DFT results

Be1 O7 Si2 Sr2 in P4̄2₁m, No. 113, against: Si
functional: DD-RSH-CAM
theoretical Eg (DD-RSH-CAM): 9.10 eV